Computed values

According to r²SCAN-L, InAu2SbO4 (space group P2/m, monoclinic) (remark: doubtful: it includes the strain energy of another functional's geometry) has an energy of mixing from AuInO2 and AuSbO2 in the R-3m structure of -18.06 meV/atom.
According to SevenNet-0 (machine-learned potential), Au4InSb3O8 (space group R-3m) (remark: doubtful: the cell and its end members may not have kept one structure) has an energy of mixing from AuInO2 and AuSbO2 in the R-3m structure of 2.582 meV/atom.